Calculated properties

formula  space group  case  method  remark  result  experimental value
SbFeO3  R3m  neutral Sb vacancy, 30-atom cell  DFT-PBEsol  -  total spin magnetic moment of the cell 1.032 Bohr magnetons; highest spin moment of any atom 3.662 Bohr magnetons  -
(001) face-centered cubic Rh surface  -  17.2 Å film  WC  doubtful: it includes the strain energy of another functional's geometry  surface formation energy 2.8 J/m^2  -
AlAs  -  (10$\bar{1}$0)-oriented slab, about 14 Å thick, with N for the outermost As  r²SCAN+rVV10  -  electron affinity χ 3.6 eV  -
Ni2GeSi  P21/m  -  MACE-MPA-0 (machine-learned potential)  -  compression modulus 150 GPa  -
NiCoGeSi  P2$_1$/m  -  DFT-PBE  -  E$_{form}$ -0.4 eV/atom  -
NiB  Cmcm  neutral nitrogen interstitial (N$_{i}$), 24-atom cell, B-rich  DFT (LDA)  doubtful: it includes the strain energy of another functional's geometry  defect formation energy 3.4 eV  -
Ga5AsSb4  R3m  Te substituting for Sb (site 1 of 4), 6.25% Te  DFT-PBEsol  -  electronic density of states near the Fermi level (within about 0.4 eV) 0.093 states/eV per atom  -
(001) TaNSe surface  P2$_1$/c  8.4 Å film  r²SCAN+rVV10  -  valence band maximum below the vacuum level 5.8 eV  -
H2NiO2  P-3m1  sheet, 2 layers  DFT-HSE06  -  valence band maximum below the vacuum level 4.2 eV  -
Heusler Co$_2$FeGe  -  nickel atom occupying a cobalt lattice site (NiCo), 1 in 16  SCAN  doubtful: it includes the strain energy of another functional's geometry  energy of substitution 0.5 eV  -
Cs2PbSnCl6  P4/mmm  -  DFT-PBE  -  atomic volume 37 Å³ per atom  -
Zr3Ge3N8  R3  neutral N vacancy (next to 1 Ge and 2 Zr), 28-atom cell  DFT-PBE  -  average outward displacement of the defect's nearest neighbors -0.152 Å; maximum host-atom displacement Δr$_{max}$ 0.295 Å  -
alpha-MgCl$_2$  R$\bar{3}$m  2D sheet, 3 layers  PET-MAD-S 1.6+D3(BJ) (machine-learned potential)  -  cleavage energy E$_{cl}$ 0.2 J/m^2  -
CdAsP  I2$_1$2$_1$2$_1$  -  PET-OMat-S+D3(BJ) (machine-learned potential)  -  atomic volume 23 Å³ per atom  -
(0001) 4H-Ag surface  -  11.8 Å film  MS2  doubtful: it includes the strain energy of another functional's geometry  surface formation energy 1.0 J/m^2  Ag (Fm-3m): mean surface energy = 1.1 J/m² (solid-vapour, at the melting point)
MoSi2-type Al$_2$Fe  -  tin atom occupying an aluminum lattice site (SnAl), 1 in 18  DFT-PBEsol  -  energy of substitution 1.5 eV  -
Ni$_4$Fe$_3$  R3m  -  SevenNet-l3i5 (machine-learned potential)  -  compression modulus 116 GPa  -
CsTlClI  P4mm  -  PET-OMat-S+D3(BJ) (machine-learned potential)  -  atomic volume 45 Å³ per atom  -
Sc$_2$BiSbSe$_2$Te$_4$  Pm  -  DFT-PBE  -  calculated E$_g$ 0.4 eV  -
TaSi$_4$C$_5$  P3m1  -  DFT-PBEsol  -  length of lattice vector a 3.135 Å; c 13.04 Å  -
(11$\bar{2}$0) LiCsS surface  P6$_3$/mmc  8.5 Å film  DFT-PBE  doubtful: it includes the strain energy of another functional's geometry  surface formation energy 0.3 J/m^2  -
NbTaNa$_2$O$_6$  P4/m  -  optB88-vdW  doubtful  hole eff. mass (directional harmonic avg.) 1.719 m_e  -
ReTaS$_4$  Pm  2D sheet, 3 layers  PBE+D3(BJ)  -  cleavage energy E$_{cl}$ 0.6 J/m^2  -
(001) rock-salt TiN surface  -  6.4 Å film  DFT-PBEsol  -  work function 3.0 eV  TiN (Fm-3m): work function = 4.6 eV
V2Cl  C222  (001) surface, 23.0 Å film  r²SCAN+rVV10  -  electronic density of states near the Fermi level (within about 0.2 eV) 1.220 states/eV per atom  -
(110) Al$_3$Au$_3$Ni$_2$ surface  P4mm  6.9 Å film  DFT-PBEsol  -  work function 4.8 eV  -
GaIn$_2$Sb$_3$  P3m1  -  DFT-PBEsol  doubtful  electronic density of states near the Fermi level (within about 0.2 eV) 0.030 states/eV per atom  -
Zn$_3$Hg$_3$TeSe$_5$  P31m  -  PET-MAD-S 1.6 (machine-learned potential)  -  E$_{form}$ -0.5 eV/atom  -
RuZrP  P31m  gold atom occupying a ruthenium lattice site (AuRu), 1 in 9  DFT-PBE  -  length of lattice vector a 6.467 Å; c 3.841 Å; ⟨d$_{NN}$⟩ (dopant site, 12-fold coordination) 2.839 Å; atomic volume change ΔΩ/Ω$_0$ 1.205 %  -
AlIn$_4$PAs$_4$  Cm  neutral antisite aluminum on the indium sublattice (AlIn) (site 2 of 4), 30-atom cell, from the pure elements  DFT-PBEsol  -  defect formation energy -0.5 eV  -
AlBN$_2$  P$\bar{4}$m2  oxygen atom occupying a nitrogen lattice site (ON), 1 in 16  DFT-PBE  -  total spin magnetic moment of the cell 0.969 Bohr magnetons; highest spin moment of any atom 0.593 Bohr magnetons  -
Mo$_2$WSi$_6$  C222  -  PET-OMat-S (machine-learned potential)  -  E$_{form}$ -0.4 eV/atom  -